Calculated properties

compound & symmetry & case & functional & remark & result \\
\hline
V_O+H near the a-Al$_{2}$O$_{3}$/SnO(001) interface & - & 1.1 Å into the amorphous Al2O3 from interface 1 & r²SCAN+rVV10 & one site in one model; a nearby site is lower; a lower state of another sort isn't counted; not checked against measurements & binding energy with respect to atomic H (positive = exothermic binding), q = +1 → +1 4.01 eV; energy cost of removing the bound H as a free atom with the Fermi energy at the valence band edge E$_{v}$ of SnO 3.32 eV; energy released on binding a free H atom with the Fermi level in the middle of the SnO band gap 3.32 eV; energy released on binding a free H atom with the Fermi level at the bottom of the SnO conduction band 3.32 eV \\
MgO (magnesium oxide) & - & N$_\text{O}$–N$_\text{O}$ center, in its lowest form at each charge & hybrid DFT (HSE06) & not checked against measurements & relaxation volume in charge state -1 with the Fermi level at the valence band maximum 7.1 Å3; relaxation volume at charge -1, Fermi level at the bottom of the conduction band -3.3 Å3 \\
F-terminated amorphous Al$_{2}$O$_{3}$ (7.2 F nm⁻²) & - & surface Al atom (bonded to 2 F and 2 O, and to N of the adsorbate; 0.8 Å below the adsorbate-free surface's top heavy atom) beside intact adsorbed SiMe2(NMe2)2, coverage 0.90 per nm² & PBEsol ΔSCF on r²SCAN+rVV10 geometries & its lab check passed, but had no case like this; one small patch, and a learned potential made the glass; the surface is metastable, as it has a lower form; its calibration, in a metal, may not carry over & BE(Al 2p3/2) relative to E$_{vac}$ of the surface prior to adsorption (single-line experimental calibration) 80.93 eV \\
CuAl$_{2}$ (copper dialuminide) & #140 & unsupported 1.12-nm-thick nanosheet with (101) faces, made, 18 atomic layers, both faces Al-terminated and cut 0.34 Å above the next Cu layer, with 4.3 O atoms/nm² adsorbed in an ordered layer on the top face & DFT (r2SCAN) & - & relaxed d_1,2 (top layer = 1) 0.274 Å; relaxed d_2,3 (top layer = 1, negative for inverted layer order) -0.137 Å; relaxed d_3,4 (top layer = 1) 1.590 Å \\
Si$_{2}$H$_{6}$* → 2 SiH$_{3}$* at the Si-terminated NbSi$_{2}$(10$\bar{1}$2) surface covered beforehand by 3.9 N(CH$_{3}$)$_{2}$ per square nanometre & - & 1.53 nm² cell & harmonic transition-state theory on optB88-vdW//rev-vdW-DF2 & the same calculation in rev-vdW-DF2 missed its lab check on clean surfaces' barriers; the layer rearranges into a higher form than its reference, and a lower one may exist; an adsorbed state may be short-lived; an earlier saddle may be higher & log10 of the forward rate constant in s⁻¹ at 200 °C 8.3; log10 of the forward rate constant in s⁻¹ at 300 °C 8.9; log10 of the forward rate constant in s⁻¹ at 400 °C 9.3 \\
SiO2 on Si0.75Ge0.25(001) strained to Si & - & Si atom (bonded to 3 Si at 2.35 to 2.41 Å and 1 Ge at 2.58 Å; 3.6 Å from the defect's centre; 7.7 Å into the Si0.75Ge0.25 from the interface) at a Ge vacancy (charge 0; 7.7 Å into the Si0.75Ge0.25 from the interface) in a stack & r²SCAN ΔSCF on HSE06 geometries & atoms' shifts narrowly missed their lab check; one small model of the interface; the alloy is an ordered stand-in; the frozen core made Si's shifts 12% too large in test molecules & Si 2p BE shift (reference: mean line position inside defect-free Si$_{0.75}$Ge$_{0.25}$) 0.04 eV \\
Si(111), with one H on each top Si atom & - & etch step (*Si)GeH2(OH) + H(g) → *Si• + GeH3(OH)(g) (H• breaking the last Ge-Si back bond, from the Ge side), 1.15 nm² cell & r²SCAN+rVV10 & - & ΔZPE‡ (relative to the adsorbed state) 0.01 eV; ZPE correction to the transition-state energy relative to the separated reactants 0.04 eV; zero-point energy correction to the adsorption energy prior to reaction 0.03 eV; ZPVE term in ΔE$_{r}$ (sep. reactants → sep. products) 0.17 eV \\
interstitial-type O defect near the interface of an orthorhombic Hf$_{0.5}$Zr$_{0.5}$O$_{2}$(100) layer on non-crystalline Al$_{2}$O$_{3}$ & - & 4.4 Å into the amorphous Al2O3 from interface 1, bonded to 3 Al at charge 0, bonded to 3 Al at charge -2 & hybrid DFT (HSE06) & one site in one model; a charge may be bound only by the small cell; its depth differs with its charge; this method missed its lab check & isotropic 17O hyperfine splitting constant of the atom bearing the most spin density, in the -1 charge state -49.5 MHz \\
reaction Rh(EtCp)(cod)* → Rh(EtCp)* + cod* on Rh(111) precovered with 7.6 O per nm² & - & 1.57 nm² cell, cod: 1,5-cyclooctadiene & harmonic transition-state theory on optB88-vdW//rev-vdW-DF2 & the same calculation in rev-vdW-DF2 missed its lab check on clean surfaces' barriers; the layer has a lower arrangement that the search missed; the search may have missed a lower arrangement of the layer; the path may rise further; only an estimate, as no saddle converged; may be too fast, as any rise to the separated fragments isn't counted & log10 of the reactive sticking coefficient at 300 °C, neglecting site blocking by the layer -1.5 \\
gaseous IrCl2Br & - & name: bromodichloroiridium & binary-encounter-Bethe (BEB) theory on G0W0 levels//ωB97X-D3(BJ) & not checked against measurements & total ionization cross section at an incident electron energy of 10 eV 0.0655 Å²; total ionization cross section at an incident electron energy of 12 eV 0.812 Å²; total ionization cross section at an incident electron energy of 15 eV 3.18 Å²; total ionization cross section at an incident electron energy of 20 eV 7.43 Å²; total ionization cross section at an incident electron energy of 30 eV 12.7 Å²; total ionization cross section at an incident electron energy of 50 eV 16.6 Å² \\
*HCOOH → *HCOO + *H on CO*-precovered Mo(110), 10.7 CO* nm⁻² & - & 1.12 nm² cell & rev-vdW-DF2 & this method missed its lab check on clean surfaces' barriers; any barrier to entering the layer is left out & transition-state energy relative to the gas-phase reactant 0.12 eV \\
interstitial hydrogen in amorphous indium gallium magnesium oxide (In:Ga:Mg = 1:1:1) & - & 154-atom sample no. 1 & r²SCAN + transition-state theory & a learned potential made the glass; the activation energy is too high, to judge by measurements on In-Ga-Zn oxides; corrected for the glass's own relaxation & log10 of the defect diffusion coefficient in cm²/s for charge state +1 at 100 °C -16.6; log10 of the defect diffusion coefficient in cm²/s for charge state +1 at 200 °C -13.5; log10 of the defect diffusion coefficient in cm²/s for charge state +1 at 300 °C -11.4; log10 of the defect diffusion coefficient in cm²/s for charge state +1 at 400 °C -10.0 \\
out-diffusion of B toward the Si/Ti-terminated C54 TiSi$_{2}$(131) surface & - & axes a < b < c, 1.4 B atoms/nm², from its most stable site up to 2.15 Å deep to that on the surface & RPBE + harmonic transition-state theory on rescaled rev-vdW-DF2 geometries and vibrations & not checked against measurements; the saddle leads to a state with a displaced host atom & decadic logarithm of the 200 °C rate coefficient in s⁻¹ 5.3; decadic logarithm of the 300 °C rate coefficient in s⁻¹ 6.6; decadic logarithm of the 400 °C rate coefficient in s⁻¹ 7.6 \\
bixbyite indium oxide & - & Ca$_\text{In}$ defect, on the In site with 6 O neighbours at a mean 2.18 Å, net spin 1 μB at charge 0 and 0 μB at charge -1 & DD-r²SCAN + one-dimensional multiphonon theory with HSE06 coupling & the same atoms are lower as another defect; the host also self-traps holes; from an extrapolated curve; near or past the s-wave limit, so it only shows fast capture; such values missed their lab check badly, and real capture can be far faster & direct multiphonon hole capture cross-section at room temperature, charge state -1 1.8e-13 cm² \\
Al$_{3}$Ti (titanium trialuminide) & #139 & freestanding 0.94-nm-diameter nanowire oriented along the [110] direction, D022 structure, 24 atoms per repeat, as Al18Ti6 & DFT (r2SCAN) & magnetic here, unlike the bulk, perhaps spuriously & average bond length change upon relaxation from the ideal cut -1.3 %; maximum wire width measured from nucleus to nucleus 8.0 Å \\
F/GaAs(110) with 5.9 F atoms nm⁻² adsorbed on the originally clean surface & - & 1.35 nm² cell & r²SCAN+rVV10 & a rebuilt layer, which a real surface needn't reach & avg. Bader partial charge, added F on 2 Ga -0.78 e; average F–Ga bond length of added F bonded to 2 Ga 1.956 Å \\
amorphous In-Ga mixed oxide with a molar In-to-Ga ratio of 1:2 & - & In atom (bonded to 6 O; 3.96 Å from the defect) at an O vacancy holding one H (charge +1; as H on metal; the missing O was bonded to 3 Ga; nearest metals Ga at 1.9 Å, Ga at 2.3 Å, Ga at 2.7 Å, Ga at 2.9 Å and Ga at 2.9 Å) & DFT (r2SCAN) & not checked against measurements; a learned potential made the glass; without the cell's charged background, about 0.2 eV higher per unit of positive charge; with the core hole its sign may differ & In 1s binding energy shift in the initial-state approximation, relative to the In mean in the pristine film -0.57 eV; initial-state In 1s core-level binding energy shift relative to the same atom in the defect-free structure -0.04 eV \\
aqueous reaction HF + C6H10O3Si2 (SMILES O[Si](O)(O[SiH3])c1ccccc1) → SiH3(OH) + C6H7FO2Si (SMILES O[Si](O)(F)c1ccccc1) & - & undissociated molecules at 1 mol/L in pure water, no explicit solvent & LC-ωPBE-D3(BJ)/SMD//B3LYP-D4 & checked against only a few measurements; the continuum hydrates HF too weakly & Gibbs free energy of reaction at 25 °C -25.0 kJ/mol \\
HfZrO$_{4}$ (HZO) & #7 & N$_\text{O}$–N$_\text{O}$ center, polar orthorhombic phase, Hf and Zr in alternate (001) planes, charge -1, spin 1/2, on the O site with 2 Hf and 1 Zr at a mean 2.11 Å and the O site with 2 Hf and 2 Zr at a mean 2.19 Å, about C1 symmetry, nucleus: Zr with 5 O at 2.06 to 2.29 Å and 2 N at 2.09 to 2.21 Å, 2.21 Å from the atom with the most spin & hybrid DFT (HSE06) & this charge is never the stable one; the isotropic part lacks core polarization & b(⁹¹Zr) (axial hf coupling, A∥ = a + 2b) -0.24 MHz \\
H interstitial in the interfacial region of HfO$_{2}$ on In-terminated (001) InP & - & 4.5 Å into the InP from interface 2, the lower cation-terminated (001) face of InP against HfO2, bonded to 1 H at charge +1, bonded to 1 In at charge -1 & HISS & one site in one model; the defect moves or rebonds away from this site; its depth differs with its charge; the same calculation in HSE06 missed its lab check & effective correlation energy U_eff at charge state 0 -2.09 eV \\
Si on Ga's site with added H near the interface of Al2O3 on cation-terminated In0.5Ga0.5As(001) & - & 3.7 Å into the In0.5Ga0.5As from interface 1, the upper cation-terminated (001) face of In0.5Ga0.5As against Al2O3 & hybrid DFT (HSE06) & one site in one model; the passivant doesn't stay bonded at the defect; includes a wider rearrangement of the stack; not checked against measurements & energy gained by binding H, relative to interstitial H 7.3 Å into In$_{0.5}$Ga$_{0.5}$As, for E$_{F}$ at the In$_{0.5}$Ga$_{0.5}$As valence-band edge 0.29 eV; E$_{b}$ (positive = bound) vs. H_i at 7.3 Å depth in In$_{0.5}$Ga$_{0.5}$As, E$_{F}$ = (E$_{V}$ + E$_{C}$)/2 of In$_{0.5}$Ga$_{0.5}$As 0.29 eV \\
amorphous Ga-Zn oxide (Ga:Zn = 5:1) & - & Ga atom (bonded to 4 O; 3.10 Å from the defect) at an O vacancy (charge +2; the missing O was bonded to 3 Ga; nearest metals Ga at 1.9 Å, Ga at 2.8 Å, Ga at 2.9 Å, Ga at 3.1 Å and Ga at 3.6 Å) & LAK on r²SCAN geometries & such values missed their lab check; a learned potential made the glass; includes a lasting rearrangement of the glass; the sign means little, as η is near 1 & ⁷¹Ga quadrupolar coupling constant C_Q -26.8 MHz \\
amorphous In-Ga-Zn-O (In:Ga:Zn = 2:1:3) & - & H atom (of a hydroxyl; nearest O at 0.986 and 1.79 Å; its O has Ga at 1.94 Å (which has 4 O), Zn at 2.03 Å (4 O), Zn at 2.28 Å (5 O)) at interstitial H (charge -1; as a hydroxyl; nearest metals Zn at 2.4 Å, Ga at 2.4 Å, Zn at 2.4 Å, Zn at 2.7 Å and Ga at 3.1 Å) & HSE06 on r²SCAN geometries & such values missed their lab check, which had only other elements; a learned potential made the glass; it may ionize in a larger cell; metals trap two of the electrons, and in HSE06 such forms are almost never as stable as charge +1 & nuclear quadrupole coupling constant C_Q of ²H 0.228 MHz; η (EFG) 0.04 \\
α-cristobalite SiO$_{2}$(101) with a single-silanol density of 4.9 nm⁻² & - & band of the Si-O stretch of OH bonded to Si (mixed with the motion of the slab's own bonds; the lower in wavenumber of 2 such; one mode per cell) at the reacting site before the step O-HfCl3* + H2O → O-HfCl2(OH)* + HCl (earlier: HfCl4 binds at O-H and loses Cl as HCl), 1.6 nm² cell & r²SCAN+rVV10 & - & mean bond length ⟨r⟩ of the stretching bonds 1.634 Å; bond-projected interatomic force constant in Cartesian coordinates 25.3 eV/Å²; fraction of the band's vibrational character from the assigned motion 73 % \\
gaseous MnCp(CO)2(OH2) & - & name: aquadicarbonyl(cyclopentadienyl)manganese & B2GP-PLYP-D3(BJ)//ωB97X-D3(BJ) & not checked against measurements & IP_vert 7.39 eV \\
the gas-phase insertion VCl4 + SiF2 → V(SiClF2)Cl3 & - & - & transition-state theory with Eckart tunneling on CCSD(T)//ωB97X-D3(BJ) & the same calculation in ωB97M-V missed its lab check on rates; overstated, as the saddle lies below the reactants; may be far slower at low pressure; its basis overbinds saddles with such heavy atoms, so the barrier is probably too low & log10 k$_{HPL}$ at 100 °C (k in cm³/molecule/s) -13.9; log10 k$_{HPL}$ at 200 °C (k in cm³/molecule/s) -13.9; log10 k$_{HPL}$ at 300 °C (k in cm³/molecule/s) -13.8; log10 k$_{HPL}$ at 400 °C (k in cm³/molecule/s) -13.8 \\
amorphous In-Ga-Zn-O (In:Ga:Zn = 3:1:1) & - & O atom (bonded to 2 In, 1 Ga and 1 Zn; 2.56 Å from the defect) at an O vacancy holding one H (charge +1; as H on metal; the missing O was bonded to 2 In and 1 Ga; nearest metals Ga at 1.8 Å, In at 2.1 Å, In at 2.6 Å, In at 3.2 Å and In at 3.7 Å) & HSE06 on r²SCAN geometries & such values missed their lab check; a learned potential made the glass & C_Q (e²qQ/h) of ¹⁷O 2.48 MHz \\
aqueous conversion of [WO2(C2H3O2)2(OH)(H2O)]⁻ (distorted octahedral, singlet, ligand bound by 2 carboxyl O) to [WO3(C2H3O2)(C2H4O2)]⁻ (octahedral, singlet, ligand bound by 3 carboxyl O, protonated at carboxyl O) & - & balanced by liquid water; ligand, in any protonation state: acetate & LC-ωPBE-D3(BJ)/SMD//B3LYP-D4 with no outer waters & not checked against measurements & Gibbs energy change under standard-state conditions at 25 °C -3.2 kJ/mol \\
Si-C bond breaking by HF in the water-solvated Si(OH)$_{3}$-CH$_{3}$ cluster model of a low-permittivity organosilicate & - & 4 further explicit waters, etchant at 1 mol/L, an alternative to the lowest path found, associative path & PBE0-D3(BJ)/SMD//B3LYP-D4 & this method missed its lab check & effective activation Gibbs energy at 25 °C (maximum rise above the lowest preceding minimum, reactants included) 165.5 kJ/mol \\
Cu(111) (clean surface) & - & intact adsorbed GaF3, coverage 1.14 per nm² & r²SCAN on r²SCAN+rVV10 geometries & - & work function with the adsorbate present 6.23 eV \\
TiN(111), with a full layer of O in the places of the next N & - & recoil ejection of N from the surface, kick along the outward normal to the N atom, which has 6 N-Ti bonds to the surface and lies 2.18 Å below the highest atom, 0.93 nm² cell at 0 K, one trajectory after a recoil of 18.31 eV & r²SCAN molecular dynamics & - & net upward shift of the nitrogen atom 37.29 fs into the trajectory 3.55 Å; net upward shift of the nitrogen atom 48.36 fs into the trajectory 4.08 Å; net upward shift of the nitrogen atom 57.92 fs into the trajectory 4.53 Å; net upward shift of the nitrogen atom 69.2 fs into the trajectory 5.07 Å \\
Ni$_{3}$Si (trinickel silicide) & #221 & helium trapped by the silicon vacancy, He next to 12 Ni, including the vacancy's formation, He taken from He gas, removed Si referred to the pure element & r²SCAN+rVV10 on rescaled r²SCAN geometries & not checked against measurements & solution energy without ZPE correction 5.47 eV; E$_{sol}$ incl. r2SCAN ZPE 5.55 eV \\